transition state for the gas-phase addition reaction CrO₂Cl₂ + NH₃ → Cr(NH₂O)(OH)Cl₂, singlet path, step 1 of 2 | ωB97X-D3(BJ) (remark: spin-contaminated) | imag. freq. (abs. value): 1326 cm^-1 | Cr–N bond length (additional bond between the reactants): 3.00 angstrom | Cr–N Mayer BO (additional inter-reactant bond): 0.15 | O–N bond length (additional bond between the reactants): 1.75 angstrom | O–N Mayer BO (additional inter-reactant bond): 0.56 | net Hirshfeld charge on the first reactant moiety: -0.46 e
the transition state of the gas-phase oxygen transfer Mo(EtCp)2 + N2O → MoO(EtCp)2 + N2, singlet path | ωB97X-D3(BJ) | imag. freq. (abs. value): 255 cm^-1 | Mo–N bond length (additional bond between the reactants): 2.19 angstrom | Mo–N Mayer BO (additional inter-reactant bond): 0.45 | net Hirshfeld charge on the first reactant moiety: 0.55 e
TS of the protolysis Pt(OH)F₅(g) + H₂O(g) → Pt(OH)₂F₄(g) + HF(g), triplet path, step 2 of 2 | ωB97X-D3(BJ) | imag. freq. (abs. value): 149 cm^-1 | net Hirshfeld charge on the first reactant moiety: -0.23 e | excess of spin-up over spin-down electrons on the first reactant's atoms: 1.01
transition state of the gas-phase silylation Co(acac)2 + Si2H6 → Co(SiH3)(acac) + SiH3OC(CH3)(CHC(CH3)(O)), quartet path; acac: acetylacetonate | ωB97X-D3(BJ) | imag. freq. (abs. value): 174 cm^-1 | Co–Si bond length (additional bond between the reactants): 2.70 angstrom | Co–Si Mayer BO (additional inter-reactant bond): 0.27 | net Hirshfeld charge on the first reactant moiety: 0.15 e | excess of spin-up over spin-down electrons on the first reactant's atoms: 2.88
TS of the protolysis Ti(CH₃O)₂Cl₂(g) + CH₃OH(g) → Ti(CH₃O)₃Cl(g) + HCl(g), singlet path | ωB97X-D3(BJ) | imag. freq. (abs. value): 547 cm^-1 | net Hirshfeld charge on the first reactant moiety: -0.08 e
first transition state in the aqueous cleavage of the Zn-O bond of Zn(OH)(H2O)2-OZn(OH)(H2O)2 (a cluster model of an oxide of In, Ga, Zn or Sn, such as IGZO or ITO) by two HF, 3 further explicit waters, etchant at 1 mol/L, its parts already together, a path on which the metal first binds the new group; at this point: Zn-F forms | B3LYP-D4/C-PCM | unsigned wavenumber of the imaginary mode: 95 cm^-1 | angle of the bond being formed to the leaving-group bond: 84 °
the transition state of the gas-phase protolysis TiCl3F + HF → TiCl2F2 + HCl, singlet path | ωB97X-D3(BJ) | imag. freq. (abs. value): 539 cm^-1 | net Hirshfeld charge on the first reactant moiety: 0.02 e
TS of the ligand exchange IrF₆(g) + In(CH₃)₃(g) → Ir(CH₃)F₅(g) + In(CH₃)₂F(g), quartet path, step 2 of 2 | ωB97X-D3(BJ) | imag. freq. (abs. value): 222 cm^-1 | F–In bond length (additional bond between the reactants): 2.25 angstrom | F–In Mayer BO (additional inter-reactant bond): 0.22 | net Hirshfeld charge on the first reactant moiety: -0.48 e | excess of spin-up over spin-down electrons on the first reactant's atoms: 2.36
the transition state of the gas-phase oxidative addition Rh(EtCp) + CH3OH → RhH(CH3O)(EtCp), singlet path | ωB97X-D3(BJ) | imag. freq. (abs. value): 1286 cm^-1 | Rh–C bond length (additional bond between the reactants): 2.33 angstrom | Rh–C Mayer BO (additional inter-reactant bond): 0.23 | Rh–H bond length (additional bond between the reactants): 1.88 angstrom | Rh–H Mayer BO (additional inter-reactant bond): 0.22 | net Hirshfeld charge on the first reactant moiety: 0.10 e
transition state of the gas-phase oxidative addition Cu(hfac) + H2O → CuH(hfac)(OH), singlet path; hfac: hexafluoroacetylacetonate | ωB97X-D3(BJ) | imag. freq. (abs. value): 348 cm^-1 | net Hirshfeld charge on the first reactant moiety: 0.19 e
transition state of the gas-phase ligand exchange Ni(CH2CHCH2)Cp + In(CH3)3 → Ni(CH3)Cp + In(CH2CHCH2)(CH3)2, singlet path | ωB97X-D3(BJ) | imag. freq. (abs. value): 206 cm^-1 | Ni–In bond length (additional bond between the reactants): 2.56 angstrom | Ni–In Mayer BO (additional inter-reactant bond): 0.23 | C–In bond length (additional bond between the reactants): 2.86 angstrom | C–In Mayer BO (additional inter-reactant bond): 0.17 | net Hirshfeld charge on the first reactant moiety: 0.01 e
the transition state of the gas-phase protolysis SiCl2I2 + HI → SiClI3 + HCl, singlet path | ωB97X-D3(BJ) | imag. freq. (abs. value): 386 cm^-1 | net Hirshfeld charge on the first reactant moiety: 0.04 e
TS of the ligand exchange WO₂Cl₂(g) + SiH₂I₂(g) → WO₂ClI(g) + SiH₂ClI(g), singlet path | ωB97X-D3(BJ) | imag. freq. (abs. value): 111 cm^-1 | net Hirshfeld charge on the first reactant moiety: -0.12 e
TS of the protolysis SiCl(CH₃)₂(OCH₃)(g) + CH₃OH(g) → SiCl(CH₃)(OCH₃)₂(g) + CH₄(g), singlet path | ωB97X-D3(BJ) | imag. freq. (abs. value): 1172 cm^-1 | Si–H bond length (additional bond between the reactants): 1.87 angstrom | Si–H Mayer BO (additional inter-reactant bond): 0.13 | net Hirshfeld charge on the first reactant moiety: -0.15 e
TS of the protolysis BH₂Br(g) + H₂(g) → BH₃(g) + HBr(g), singlet path | ωB97X-D3(BJ) | imag. freq. (abs. value): 640 cm^-1 | B–H bond length (additional bond between the reactants): 1.50 angstrom | B–H Mayer BO (additional inter-reactant bond): 0.18 | net Hirshfeld charge on the first reactant moiety: -0.10 e
transition state for the gas-phase addition reaction MoOCl₄ + HBr → Mo(OH)BrCl₄, singlet path | ωB97X-D3(BJ) | imag. freq. (abs. value): 1325 cm^-1 | net Hirshfeld charge on the first reactant moiety: 0.02 e
TS of the ligand exchange BCl₂CH₃(g) + Al(CH₃)₃(g) → BCl(CH₃)₂(g) + Al(CH₃)₂Cl(g), singlet path | ωB97X-D3(BJ) | imag. freq. (abs. value): 242 cm^-1 | net Hirshfeld charge on the first reactant moiety: 0.12 e
TS of the ligand exchange WH₂F₄(g) + SiH₄(g) → WH₃F₃(g) + SiH₃F(g), singlet path | ωB97X-D3(BJ) (remark: a structure keeps a stray imaginary mode) | imag. freq. (abs. value): 198 cm^-1 | W–Si bond length (additional bond between the reactants): 2.98 angstrom | W–Si Mayer BO (additional inter-reactant bond): 0.21 | net Hirshfeld charge on the first reactant moiety: -0.07 e
TS of the protolysis MoO₂(CH₃O)Br(g) + CH₃OH(g) → MoO₂(CH₃O)₂(g) + HBr(g), singlet path | ωB97X-D3(BJ) | imag. freq. (abs. value): 572 cm^-1 | net Hirshfeld charge on the first reactant moiety: -0.06 e
TS of the protolysis BF₂CH₃(g) + HF(g) → BF₃(g) + CH₄(g), singlet path | ωB97X-D3(BJ) | imag. freq. (abs. value): 1193 cm^-1 | B–H bond length (additional bond between the reactants): 1.51 angstrom | B–H Mayer BO (additional inter-reactant bond): 0.14 | net Hirshfeld charge on the first reactant moiety: -0.03 e
the transition state of the gas-phase oxygen transfer IrCl3 + N2O → IrOCl3 + N2, triplet path | ωB97X-D3(BJ) | imag. freq. (abs. value): 841 cm^-1 | net Hirshfeld charge on the first reactant moiety: -0.11 e | excess of spin-up over spin-down electrons on the first reactant's atoms: 2.09
TS of the ligand exchange VCl₄(g) + Al(C₂H₅)₃(g) → V(C₂H₅)Cl₃(g) + Al(C₂H₅)₂Cl(g), doublet path | ωB97X-D3(BJ) | imag. freq. (abs. value): 53 cm^-1 | net Hirshfeld charge on the first reactant moiety: 0.21 e | excess of spin-up over spin-down electrons on the first reactant's atoms: 0.99
transition state for protolytic elimination of CH₃CHCH₂ from Rh(CH₂CHCH₂)(CO)₂ + CH₃C(O)OH to form Rh(CH₃C(O)O)(CO)₂ in the gas phase, singlet path | ωB97X-D3(BJ) | imag. freq. (abs. value): 1518 cm^-1 | net Hirshfeld charge on the first reactant moiety: 0.08 e
the transition state of the gas-phase silylation Sn(N(CH3)2)4 + SiH4 → Sn(N(CH3)2)3(SiH3) + HN(CH3)2, singlet path | ωB97X-D3(BJ) | imag. freq. (abs. value): 192 cm^-1 | net Hirshfeld charge on the first reactant moiety: 0.39 e